β-Si3N4 (P6_3/m) (started as P63/m) was studied in vdW-DF-C09, where its total energy with respect to the I-43d structure equals -53.65 meV atom⁻¹.